{"compound": "reaction SiN* → N* + Si* on Si-terminated MnP-type RhSi(011) (axes b < a < c)", "method": "harmonic transition-state theory on RPBE//rev-vdW-DF2", "log10 of the rate constant of the forward reaction in s⁻¹ at 200 °C": 0.6, "log10 of the rate constant of the forward reaction in s⁻¹ at 300 °C": 2.8, "log10 of the rate constant of the forward reaction in s⁻¹ at 400 °C": 4.3, "base-10 logarithm of the per-site reverse rate constant in s⁻¹ at 300 °C and unit coverages": 8.3}
{"compound": "Si(100)(2×1)-H (one H atop each dimer atom) with 1.7 I per nm² substituted for H", "system": "1.18 nm^2 surface supercell", "method": "rev-vdW-DF2//r2SCAN+rVV10", "remark": "r2SCAN+rVV10 missed its lab check on level shifts", "vacuum potential energy step change from the unmodified surface, relative to the deep-slab potential [eV]": 0.32}